compound  symmetry  theory  result
Ti-Nb-Pt compound Ti3NbPt12  P4/mmm, #123  r2SCAN  mean net atomic charge of Ti from Bader analysis 1.69 e; mean net atomic charge of Nb from Bader analysis 1.70 e; mean net atomic charge of Pt from Bader analysis -0.56 e
HgZn2PuO6 (mercury zinc plutonium oxide)  P1, #1  r2SCAN  mean atomic volume 13.9 Å³/atom
Hg3CdTe4 (mercury cadmium telluride)  P-43m, #215  r2SCAN+rVV10  CIELAB lightness L* 68; a* coordinate in CIELAB color space 1; b* value 9; C*_ab 9
FeAuO4 (iron gold oxide)  I41md, #109  r2SCAN+U  largest local spin moment inside an integration sphere 3.87 Bohr magnetons; mean spin splitting ⟨ΔE_s⟩ of the filled bands (topmost 1 eV) 0.073 eV; average spin splitting in the lowest 1 eV of unoccupied states 0.10 eV; min E(other magnetic orders) − min E(altermagnetic orders) 40 meV per magnetic atom
Heusler LiNi2Ge  Fm-3m  r2SCAN  real part of the dielectric function at 633 nm -3.6; imaginary part of the dielectric function at 633 nm 12
As4Ba3Ge  Pnma, #62  r2SCAN+rVV10  compression modulus 38 GPa
C12H19Cl3N2O  P1, #1  r2SCAN+SOC  spin splitting of the valence band 0.00 meV; conduction-electron spin splitting 0.00 meV
Mg2Sn (magnesium stannide)  Pnma, #62  r2SCAN  ħω_p 3.10 eV; rms band velocity at the Fermi level 6.42 ×10⁵ m/s; ρ_0λ product 35.2 ×10⁻¹⁶ Ω m²; lowest free-carrier plasma energy 2.71 eV; maximum plasma frequency 3.31 eV; product of bulk resistivity and mean free path (ρ_0λ) along the optimal axis 31.6 ×10⁻¹⁶ Ω m²